Calculated properties

r²SCAN+U predicts that rhombohedral FeCaO3 (No. 167) has a ΔEf of -2.2 eV per atom. r²SCAN predicts that tetragonal Al4RhBaSi2 (No. 123) has a ΔEf of -0.6 eV per atom. r²SCAN+U predicts that tetragonal NpRb2I2Br4 (No. 139) has a ΔEf of -1.7 eV per atom. r²SCAN+rVV10 predicts that rhombohedral BiRbS2 (No. 160) has a ΔEf of -0.9 eV per atom. r²SCAN predicts that monoclinic Pu3TlF10 (No. 12) has a ΔEf of -3.8 eV per atom. r²SCAN+rVV10 predicts that HgInSeBr (P3m1) has a ΔEf of -0.6 eV per atom. r²SCAN predicts that orthorhombic PtV (No. 51) has a ΔEf of -0.6 eV per atom. r²SCAN predicts that tetragonal YSc2CBi (No. 123) has a ΔEf of -0.7 eV per atom.